Calculated properties

r2SCAN molecular dynamics predicts that a recoiling N atom in Si2N2O (sinoite structure, axes c < b < a, bonded to 3 Si, 200-atom cell at 0 K, kicked about 3° off [100], 59° from pointing at a bonded neighbour, on a line that passes 1.1 Å from the O atom 2.5 Å ahead, one trajectory after a recoil of 18.8 eV) has a time to peak potential energy of 70.0 fs, a PKA displacement at the potential energy maximum of 4.68 Å, a d_min(N–N) reached in the cell of 1.43 Å, a closest approach between any nitrogen atom and any oxygen atom in the cell of 1.77 Å, a closest approach between any nitrogen atom and any silicon atom in the cell of 1.53 Å and a d_min(O–O) reached in the cell of 2.84 Å.
r2SCAN molecular dynamics predicts that a recoiling Ga atom in GaSb [F-43m] (bonded to 4 Sb, 144-atom cell at 0 K, kicked about 3° off [-1-1-1], 68° from pointing at a bonded neighbour, on a line that passes 2.3 Å from the Sb atom 4.5 Å ahead, one trajectory after a recoil of 6.31 eV) has a time to peak potential energy of 252.8 fs, a PKA displacement at the potential energy maximum of 4.21 Å, a d_min(Ga–Ga) reached in the cell of 2.68 Å, a closest approach between any gallium atom and any antimony atom in the cell of 2.47 Å and a d_min(Sb–Sb) reached in the cell of 3.44 Å.